Computed values

According to r²SCAN, InPt2MgBa in I-4m2 has an interband ε2 (3 eV) of 10 and an interband ε2 (5 eV) of 4.3.